| crystal | space group | functional | mean atomic volume [Å^3/atom] |
|---|---|---|---|
| Ni₂FePt | P4/mmm, No. 123 | EAM (force field) | 11.6 |
| ordered Cd₀.₂Zn₀.₈S₀.₈Se₀.₂ | R3m, No. 160 | Stillinger-Weber (force field) | 21.2 |